| Crystal | System | Theory | Average DOS within approximately ±0.2 eV of the Fermi level [states/eV per atom] |
|---|---|---|---|
| NbP$_3$Ta$_2$ | (10$\bar{1}$0)-oriented film, ~10 Å thick ({11-20} of the parent hexagonal lattice), outermost Ta replaced by Ti | HSE | 0.455 |